Simulation summary

ordered Al0.5In0.5 (space group Pmma, No. 51)
functional: DFT-HSE06
remark: doubtful: it includes the strain energy of another functional's geometry
enthalpy of mixing ΔH_mix with respect to pure P63/mmc aluminum and P63/mmc indium: 164.9 meV atom⁻¹

ordered Al0.625In0.375 (space group Amm2, No. 38)
functional: DFT-PBEsol
remark: doubtful: the cell and its end members may not have kept one structure
enthalpy of mixing ΔH_mix with respect to pure P63/mmc aluminum and P63/mmc indium: 150.9 meV atom⁻¹